## Sn2GeSiO8 in Cmmm
r2SCAN+rVV10 results
conduction-band effective mass: 0.26 m_0

## ScAlN2 in R-3m, -0.8% uniaxial strain along [11-20]
r2SCANh results
theoretical electronic band gap: 1.83 eV